First-principles data

According to DFT (r2SCAN), the (101) surface of Hf4CoP (P4/mcc) (4.0 Å film) has a density of states within about 0.2 eV of the Fermi level of 0.831 states/eV per atom.

At the DFT-PBEsol level, a neutral Ni vacancy (13-fold site) in Ni6In2N (P4/mmm) (36-atom cell, from the pure elements) shows a formation energy of 0.8 eV.

According to HISS+SOC, a (112̄0)-oriented Cd₄S₃Te surface (R3m) (film thickness 8.5 Å) has an ionization energy of 6.2 eV.

At the DFT (r2SCAN) level, MgYCu₂ intermetallic (Fm3̄m) (remark: doubtful: the k-mesh, or the interpolation on it, may be too coarse) shows a density of states within about 0.4 eV of the Fermi level of 0.653 states/eV per atom.